bixbyite diindium trioxide, Ga<sub>In</sub>-W<sub>In</sub> pair, charge +3, on the In site with 6 O at 2.13 to 2.23 Å, atom: O with 1 Ga at 2.05 Å, 1 W at 2.10 Å, 2 In at 2.30 to 2.35 Å and 1 O at 2.56 Å, 2.1 Å from the defect; HSE06 ΔSCF on r2SCAN geometries (remark: such values missed their lab check); O 1s XPS chemical shift relative to the defect-free host: 1.46 eV
reaction Cu(Me-amd)* → Cu(CH3NC(CH3)NCH2)* + H* on Al-terminated θ-CuAl2(001) precovered with 2.2 Me-amd per nm², 1.83 nm² cell, Me-amd: N,N'-dimethylacetamidinate; harmonic transition-state theory on r2SCAN+rVV10//rev-vdW-DF2 (remark: the same calculation in rev-vdW-DF2 missed its lab check on clean surfaces' barriers; the surface itself rearranges; it may split as it lands; the layer has a lower arrangement that the search missed; the layer rearranges into a higher form than its reference, and a lower one may exist; may be too fast, as any rise to the separated fragments isn't counted); log₁₀ of the forward rate constant k<sub>f</sub> (s⁻¹) at 200 °C: -7.6; log₁₀ of the forward rate constant k<sub>f</sub> (s⁻¹) at 300 °C: -3.9; log₁₀ of the forward rate constant k<sub>f</sub> (s⁻¹) at 400 °C: -1.4
PtCl2(CO)2 adsorbed on silicon-terminated PtSi(011) (lattice axes b < a < c) with a precoverage of 5.7 Cl per nm², simulation cell of 1.58 nm² in the surface plane; optB88-vdW//rev-vdW-DF2 (remark: the same calculation in rev-vdW-DF2 missed its lab check on clean surfaces); adsorption energy (negative values indicate binding): -0.58 eV
loss of one H atom from adsorbed RuHCl(CO)<sub>3</sub> to the Al/Ru-terminated RuAl(110) surface, leaving RuCl(CO)<sub>3</sub>* and H*; r2SCAN+rVV10//rev-vdW-DF2 (remark: this method puts whole depositions too far uphill; the slab's lower magnetic state isn't used); ΔE of reaction with adsorbates at infinite separation: -0.63 eV